Computed values

bulk w-Al0.67Sc0.33N, ordered alloy with zigzag chains of the rarer cation, at +2% biaxial strain in its (0001) plane by r2SCAN+rVV10 (remark: not checked against measurements) → edge a of its 12-atom cell 5.749 Å, edge b of its 12-atom cell 5.770 Å, edge c of its 12-atom cell 4.833 Å